DFT results

CrB3 in R-3m
functional: HSE06
electronic density of states near the Fermi level (within about 0.2 eV): 0.048 states/eV per atom

WFeNi6 in P4/mmm, at 10 GPa
functional: LDA
electronic density of states near the Fermi level (within about 0.2 eV): 1.219 states/eV per atom
electron spin polarization in an energy window around EF: -46.22 %
largest on-site spin moment: 2.748 μ_B

CdHg3S3Se in R3m
functional: r2SCAN
electronic density of states near the Fermi level (within about 0.2 eV): 0.412 states/eV per atom

nickel digermanide in I4/mmm
functional: r2SCAN
electronic density of states near the Fermi level (within about 0.2 eV): 0.565 states/eV per atom
mean Fermi velocity ⟨vF⟩: 5.692 10⁵ m/s
energy relative to the C2/m phase: 303.6 meV per atom

Ni2AgSn2 in P3m1
functional: PBEsol
electronic density of states near the Fermi level (within about 0.2 eV): 0.360 states/eV per atom

Ti3AsO2 in P-3m1, on the lattice of Ti3PO2
functional: r²SCAN+rVV10
electronic density of states near the Fermi level (within about 0.2 eV): 0.737 states/eV per atom

Cu5Sn in Cmmm, on the lattice of Ni5Sn
functional: PBEsol
electronic density of states near the Fermi level (within about 0.2 eV): 0.275 states/eV per atom

Fe7Ru in Fm-3m
functional: PBEsol
electronic density of states near the Fermi level (within about 0.2 eV): 1.512 states/eV per atom
electron spin polarization in an energy window around EF: -17.61 %
isotropic shear modulus μ (Hill approximation): 111.8 GPa
Young's modulus (Voigt–Reuss–Hill average): 290.9 GPa
C11: 289.2 GPa
C12: 220.9 GPa

Ge2Al2S5 in P-3m1
functional: LDA (VWN)
electronic density of states near the Fermi level (within about 0.2 eV): 0.057 states/eV per atom

CmPt2 in Fd-3m, at 6 GPa
functional: N12
electronic density of states near the Fermi level (within about 0.2 eV): 0.543 states/eV per atom
electron spin polarization in an energy window around EF: -24.46 %
largest on-site spin moment: 6.625 μ_B

W2Ta3Ni in P4/mmm, +2.25% shear strain between [001] and [100]
functional: rev-vdW-DF2
electronic density of states near the Fermi level (within about 0.2 eV): 0.950 states/eV per atom

Ge2Ga2S5 in P-3m1, -3.6% biaxial strain in the (0001) plane
functional: TASK
electronic density of states near the Fermi level (within about 0.2 eV): 0.120 states/eV per atom

Mn5GaAl4 in P4/mmm
functional: r2SCAN
electronic density of states near the Fermi level (within about 0.2 eV): 0.545 states/eV per atom
electron spin polarization in an energy window around EF: -38.43 %
largest on-site spin moment: 3.393 μ_B

HfTiNbSn in P4mm
functional: r2SCAN
electronic density of states near the Fermi level (within about 0.2 eV): 0.654 states/eV per atom
mean Fermi velocity ⟨vF⟩: 3.951 10⁵ m/s

SrPd2CdAl in I-4m2
functional: TM
electronic density of states near the Fermi level (within about 0.2 eV): 0.446 states/eV per atom

ZrPd2RuSi4 in Pm
functional: OFR2
electronic density of states near the Fermi level (within about 0.2 eV): 0.427 states/eV per atom

Y2Hg2In in P4/mbm
functional: r2SCAN
electronic density of states near the Fermi level (within about 0.2 eV): 0.572 states/eV per atom

U2Zr in P6/mmm
functional: r2SCAN
electronic density of states near the Fermi level (within about 0.2 eV): 1.795 states/eV per atom
mean Fermi velocity ⟨vF⟩: 2.191 10⁵ m/s

Sc4RuNi2Zn in R-3m
functional: PBEsol
electronic density of states near the Fermi level (within about 0.2 eV): 0.598 states/eV per atom
isotropic shear modulus μ (Hill approximation): 52.70 GPa
Young's modulus (Voigt–Reuss–Hill average): 137.1 GPa
C11: 185.7 GPa
C12: 85.26 GPa
C13: 76.16 GPa

trinickel nitride in P6322, +1% biaxial strain in the (10-10) plane
functional: PBEsol
electronic density of states near the Fermi level (within about 0.2 eV): 0.606 states/eV per atom
strain energy per atom: 1.821 meV per atom
mean in-plane stress σ∥ (positive = tensile): 3.019 GPa

triuranium silicide in I4/mmm, started as C2/m
functional: r2SCAN
electronic density of states near the Fermi level (within about 0.2 eV): 1.826 states/eV per atom
energy relative to the Fmmm phase: 0.000 meV per atom

MnCo in Pm-3m
functional: LDA
electronic density of states near the Fermi level (within about 0.2 eV): 1.085 states/eV per atom
mean Fermi velocity ⟨vF⟩: 2.745 10⁵ m/s
electron spin polarization in an energy window around EF: 81.43 %
largest on-site spin moment: 2.543 μ_B

ScBN2 in C2/m, +1% uniaxial strain along [100]
functional: rev-vdW-DF2
electronic density of states near the Fermi level (within about 0.2 eV): 0.122 states/eV per atom

Nb2CoAl3 in R-3m
functional: r2SCAN
electronic density of states near the Fermi level (within about 0.2 eV): 0.774 states/eV per atom
isotropic shear modulus μ (Hill approximation): 111.4 GPa
Young's modulus (Voigt–Reuss–Hill average): 275.1 GPa
C11: 315.9 GPa
C12: 84.79 GPa
C13: 110.8 GPa

Hf3Fe in Cmcm, +2% biaxial strain in the (001) plane
functional: r2SCAN
electronic density of states near the Fermi level (within about 0.2 eV): 1.095 states/eV per atom
strain energy per atom: 7.955 meV per atom
mean in-plane stress σ∥ (positive = tensile): 3.341 GPa

Ta4CoRh in F-43m
functional: TPSS
remark: not the ground state; doubtful
electronic density of states near the Fermi level (within about 0.2 eV): 0.614 states/eV per atom

Ti2WRu3Si3 in Amm2, on the lattice of Zr2WRu3Si3
functional: PBEsol
electronic density of states near the Fermi level (within about 0.2 eV): 0.710 states/eV per atom

Cr5Te4 in I4/m
functional: PBEsol
electronic density of states near the Fermi level (within about 0.2 eV): 0.760 states/eV per atom
electron spin polarization in an energy window around EF: 14.23 %
largest on-site spin moment: 0.186 μ_B

Zr8Nb in I4/mmm
functional: PBEsol
electronic density of states near the Fermi level (within about 0.2 eV): 1.417 states/eV per atom
isotropic shear modulus μ (Hill approximation): 26.19 GPa
Young's modulus (Voigt–Reuss–Hill average): 72.17 GPa
C11: 125.7 GPa
C12: 97.39 GPa
C13: 76.37 GPa

Rh2Ni3 in I4/mmm
functional: MN15-L
electronic density of states near the Fermi level (within about 0.2 eV): 1.030 states/eV per atom
electron spin polarization in an energy window around EF: -68.40 %
largest on-site spin moment: 1.041 μ_B

Ti2V2C3 in R3m, at 3 GPa
functional: MS0
remark: doubtful: the average over energy may be far from the value at the Fermi level itself, and can even change the other way
electronic density of states near the Fermi level (within about 0.2 eV): 0.380 states/eV per atom

InGa3PNSb2 in Pmm2
functional: PBEsol
electronic density of states near the Fermi level (within about 0.2 eV): 0.222 states/eV per atom